Within r2SCAN on HSE06 geometries, a Mg–Sc defect pair (MgSi–ScSi) in 4H-SiC (4H polytype, charge +1, spin 2, on the hexagonal site of Si and the quasi-cubic site of Si, about Cs symmetry, nucleus: C with 3 Si at 1.86 to 1.88 Å and 1 Sc at 2.16 Å, with the most spin) (remark: the ground state is unsure; in a test radical the isotropic part was over 25% off the all-electron value) is found to have a carbon-13 contact hyperfine coupling of 24.5 MHz and an axial component b of the carbon-13 hyperfine tensor (A∥ = a + 2b) of 13.6 MHz.

An Al–Al defect pair (AlC–AlC) in cubic C (Fd-3m) (charge +1, spin 1/2, about Cs symmetry, nucleus: C with 3 C at 1.50 to 1.53 Å and 1 Al at 1.86 Å, 2.8 Å from the atom with the most spin, mean of 2 alike) was studied in HSE06, where its carbon-13 contact hyperfine coupling equals 17.4 MHz, its axial component b of the carbon-13 hyperfine tensor (A∥ = a + 2b) equals 8.88 MHz, its local spin population from Voronoi analysis equals 0.071 electrons, its integrated s spin density inside the atomic PAW sphere equals 0.004 electrons and its integrated p spin density inside the atomic PAW sphere equals 0.046 electrons.